{"compound": "W0.5Nb0.5", "space_group": "Im-3m", "system": "random alloy", "method": "r2SCAN meta-GGA", "average NN distance d(W–W) [Å]": 2.77, "average W–Nb nearest-neighbor distance [Å]": 2.80, "average NN distance d(Nb–Nb) [Å]": 2.82}
{"compound": "VxMn1−xB (x = 0.233)", "space_group": "Cmcm", "system": "configurationally random alloy", "method": "r2SCAN meta-GGA", "average V–B nearest-neighbor distance [Å]": 2.22, "average Mn–B nearest-neighbor distance [Å]": 2.20}
{"compound": "YxIn1−xTaO4 (x = 0.25)", "space_group": "P2/c", "system": "configurationally random alloy", "method": "r2SCAN meta-GGA", "average Y–O nearest-neighbor distance [Å]": 2.26, "average In–O nearest-neighbor distance [Å]": 2.18}
{"compound": "BaxCa1−xO (x = 0.754)", "space_group": "Fm-3m", "system": "configurationally random alloy", "method": "r2SCAN meta-GGA", "average Ba–O nearest-neighbor distance [Å]": 2.74, "average Ca–O nearest-neighbor distance [Å]": 2.56}
{"compound": "In0.75Ga6.25Te10", "space_group": "R32", "system": "configurationally random alloy", "method": "r2SCAN+rVV10", "average In–Ga nearest-neighbor distance [Å]": 2.60, "average In–Te nearest-neighbor distance [Å]": 2.81, "average NN distance d(Ga–Ga) [Å]": 2.49, "average Ga–Te nearest-neighbor distance [Å]": 2.64}
{"compound": "GexZn1−xTe (x = 0.622)", "space_group": "R3m", "system": "configurationally random alloy", "method": "r2SCAN+rVV10", "remark": "The semilocal gap was 0.06 eV narrower at other k-points than at the end members' valleys, so the gap is too wide by about that", "average Ge–Te nearest-neighbor distance [Å]": 2.80, "average Zn–Te nearest-neighbor distance [Å]": 2.60}
{"compound": "Zn0.125Mg0.875GeO3", "space_group": "R-3", "system": "random alloy", "method": "r2SCAN meta-GGA", "average Zn–O nearest-neighbor distance [Å]": 2.14, "average Mg–O nearest-neighbor distance [Å]": 2.10}
{"compound": "ScS1−xAsx (x = 0.767)", "space_group": "Fm-3m", "system": "configurationally random alloy", "method": "r2SCAN meta-GGA", "average Sc–S nearest-neighbor distance [Å]": 2.71, "average Sc–As nearest-neighbor distance [Å]": 2.71}
{"compound": "RhGa1−xMgx (x = 0.5)", "space_group": "Pm-3m", "system": "configurationally random alloy", "method": "r2SCAN meta-GGA", "average Rh–Ga nearest-neighbor distance [Å]": 2.60, "average Rh–Mg nearest-neighbor distance [Å]": 2.66}
{"compound": "GdTixGa1−xO3 (x = 0.625)", "space_group": "Pnma", "system": "configurationally random alloy", "method": "r2SCAN+U", "average Ti–O nearest-neighbor distance [Å]": 2.05, "average Ga–O nearest-neighbor distance [Å]": 2.00}
{"compound": "Cu2Ti0.5La0.5In", "space_group": "Fm-3m", "system": "configurationally random alloy", "method": "r2SCAN meta-GGA", "average Cu–Ti nearest-neighbor distance [Å]": 2.69, "average Cu–La nearest-neighbor distance [Å]": 3.02}
{"compound": "Cu2Zn0.5Co0.5GeS4", "space_group": "I-42m", "system": "configurationally random alloy", "method": "r2SCAN meta-GGA", "average Zn–S nearest-neighbor distance [Å]": 2.35, "average Co–S nearest-neighbor distance [Å]": 2.29}